Simulation summary

* 4H-SiC(0001), with one OH on each top Si atom, ordered monolayer of the aminosilane C8H21NSi (O-H* + R-SiMe2(NMe2) → O-SiMe2R* + HNMe2, R = butyl), surface density 3.05 molecules per nm², 1 in each cell: r2SCAN+rVV10 on rev-vdW-DF2 geometries (remark: not checked against measurements; on the hexagonally stacked one of this polytype's two terraces; the reference surface relaxed to a lower form) per-molecule reaction energy ΔE_r (from the uncoated surface and gaseous reactant, ΔE_r < 0 favorable) -0.46 eV
* Ga2Te3 analogue of monolayer α-In2Se3, relaxed from a polar start, tetrahedral metal below and octahedral metal above: DFT-LDA (remark: not checked against measurements; the polar form is unstable; another form is lower than the polar one) lattice parameter a 4.037 angstrom
* NbN (space group Fm-3m), under a constant hydrostatic tension of 2 GPa, in tension along [111], other stresses relaxed, stress and strain counted from the hydrostatic state: GGA-PBEsol (remark: in r2SCAN the structure is unstable, or nearly so, even before it's strained) tensile stress (true) at 42.5% extension 95.3 GPa, tensile stress (true) at 45% extension 97.7 GPa, tensile stress (true) at 47.5% extension 99.0 GPa, tensile stress (true) at 50% extension 99.7 GPa, tensile stress (true) at 52.5% extension 99.7 GPa, tensile stress (true) at 55% extension 99.2 GPa
* amorphous Ga-Zn oxide (Ga:Zn = 1:1), O atom (bonded to 1 Ga and 2 Zn; 2.89 Å from the defect) at interstitial H (charge +1; as a hydroxyl; nearest metals Zn at 2.4 Å, Zn at 2.4 Å, Zn at 2.6 Å, Ga at 2.7 Å and Zn at 2.7 Å): LAK on r2SCAN geometries (remark: such values missed their lab check; a learned potential made the glass; includes a lasting rearrangement of the glass) C_Q(¹⁷O) 4.87 MHz
* amorphous oxide of Ga and Zn in the atomic ratio 1:2, Zn atom (bonded to 4 O at 1.84 to 2.14 Å), pristine, quenched model 7: HSE06 on r2SCAN geometries (remark: such values missed their lab check; a learned potential made the glass; the sign means little, as η is near 1) C_Q (e²qQ/h) of ⁶⁷Zn 27.1 MHz
* amorphous InGaZnO4 of low density (5.24 g/cm³), Zn atom (bonded to 4 O; 3.27 Å from the defect) at an O vacancy holding one H (charge -1; as H on metal; the missing O was bonded to 1 In, 1 Ga and 1 Zn; nearest metals Ga at 1.5 Å, Zn at 1.7 Å, In at 2.3 Å, Zn at 3.0 Å and Zn at 3.3 Å): r²SCAN (remark: such values missed their lab check; a learned potential made the glass; it may ionize in a larger cell; metals trap two of the electrons, and in HSE06 such forms are almost never as stable as charge +1) C_Q (e²qQ/h) of ⁶⁷Zn 19.7 MHz, EFG tensor asymmetry 0.50
* wurtzite gallium nitride (space group #186), point defect Au(Ga), charge +1, spin 3/2, about C3v symmetry, nucleus: Ga with 4 N at 1.93 to 1.96 Å, 3.25 Å from the atom with the most spin, mean of 3 alike: HSE (remark: the isotropic part lacks core polarization) A_iso(⁶⁹Ga) -16.9 MHz, Ga-69 dipolar hyperfine constant A_dip (A∥ = A_iso + 2A_dip) 0.85 MHz
* gas-phase abstraction W((CH3)3CN)2(N(CH3)2)2 + CH3 → W(CH3C(CH2)(CH3)N)((CH3)3CN)(N(CH3)2)2 + CH4: transition-state theory with Eckart tunneling on ωB97M-V//ωB97X-D3(BJ) (remark: not checked against measurements) log10 of the bimolecular rate constant in cm³/(molecule·s) at 100 °C (high-pressure limit) -19.4, log10 of the bimolecular rate constant in cm³/(molecule·s) at 200 °C (high-pressure limit) -18.3, log10 of the bimolecular rate constant in cm³/(molecule·s) at 300 °C (high-pressure limit) -17.5, log10 of the bimolecular rate constant in cm³/(molecule·s) at 400 °C (high-pressure limit) -16.9
* bare monoclinic HfO2(001), C atom (bonded to 2 H, O and C; one of 4 alike) of intact adsorbed Si(OEt)4, coverage 0.95 per nm²: r2SCAN on r2SCAN+rVV10 geometries (remark: the surface is metastable, as it has a lower form; partly dissociated, with a bond stretched by over 18%; at best metastable, as a reacted form is lower) Bader charge on C in the ground state 0.46 e, Bader charge of C with the core hole (hole charge included) -0.59 e, adsorbate Bader electron gain in the core-hole state (overstates charge transfer) 0.14, max–min spread in initial-state C 1s chemical shifts among like atoms 0.27 eV
* initially pristine MgO (100), with 5.7 O per nm² replaced by S, 1.41 nm² surface cell: r2SCAN+rVV10 (remark: a rebuilt layer, which a real surface needn't reach) mean q_Bader(Mg) before modification, lifted surface Mg bonded to 4 added S atoms 1.74 e, mean Bader charge after the modification, lifted surface Mg bonded to 4 S of the added atoms 1.69 e
* AlAs (space group F-43m) doped with 6.8×10²⁰ cm⁻³ C occupying 3.12% of the Al sublattice, non-SOC calculation, ordered array of neutral impurities, host at its undoped r2SCAN lattice constants: HSE06 on r2SCAN geometries (remark: not checked against measurements) C contribution to the conduction band minimum 3.8 %, CB edge exchange splitting (minority spin minus majority spin) 0.042 eV
* reaction N2H4* → 2 NH2* on Ru(10-15) precovered with 2.2 tmm per nm², 1.35 nm² cell, tmm: trimethylenemethane: RPBE//rev-vdW-DF2 (remark: not checked against measurements; the layer rearranges into a lower form than its reference; the layer has a lower arrangement that the search missed; the search may have missed a lower arrangement of the layer) reaction energy E_rxn, non-interacting separate adsorbates -3.02 eV